Computed values

Crystal, Space group, Case, Functional, Result
O3-NaO₂Ti, #166, "Co dopant on a Ti site, 1 in every 7 substituted", PBE, lattice parameter along the a axis 3.021 angstrom; unit-cell edge length c 16.47 angstrom; average distance from the impurity site to the 6 nearest atoms 2.204 angstrom; relative change in volume per atom 0.582 %
FeSi-type ruthenium monosilicide, -, "Fe dopant on a Ru site, with 3.12% iron", PBE, lattice parameter along the a axis 4.728 angstrom; average distance from the impurity site to the 13 nearest atoms 2.668 angstrom; relative change in volume per atom -0.519 %
BaTaO3, Pm-3m, -, PBEsol, lattice parameter along the a axis 4.083 angstrom; calculated density 8.936 g/cc; mean nearest-neighbor separation 2.211 angstrom; average distance from Ta to its 6 nearest neighbors 2.041 angstrom
CdZn5S3Se3, P3m1, -, r²SCAN, lattice parameter along the a axis 3.946 angstrom; unit-cell edge length c 19.59 angstrom